First-principles data

[r2SCAN meta-GGA] non-crystalline InGaZnO₄ formed by cooling at 3 kelvin per picosecond, O atom (bonded to 2 In and 3 Zn; to 2 In and 2 Zn without the defect; 2.77 Å from the defect) at an O vacancy (charge 0; the missing O was bonded to 1 In, 1 Ga and 2 Zn; nearest metals Zn at 1.4 Å, Zn at 1.7 Å, In at 2.3 Å, Ga at 2.7 Å and Ga at 3.1 Å) (remark: not checked against measurements; a learned potential made the glass; includes a lasting rearrangement of the glass; with the core hole its sign may differ): initial-state oxygen 1s core-electron binding energy minus its mean value in the film without defects = -0.22 eV, O 1s BE shift (initial state only, same atom, defective minus pristine) = -0.10 eV